First-principles data

cubic CdRh2S4 [Fd-3m] by r2SCAN => volume 18.9 A^3/atom
Zr2VAs2 [P4/nmm] by r²SCAN+rVV10 => volume 17.8 A^3/atom
tetragonal TiSiSe [I4/mmm] by r²SCAN+rVV10 => formation energy per atom -0.86 eV per atom
ZnSe alloyed with 40% ZnS, co-doped with 10^16 cm⁻³ Na and 10^16 cm⁻³ Be and grown at 875 °C with an anion share of 0.9 by r²SCAN => log10 of the hole concentration in cm⁻³ 16.93, thermal ionisation energy of the acceptor 0.105 eV, μ − μ_sat -0.739 eV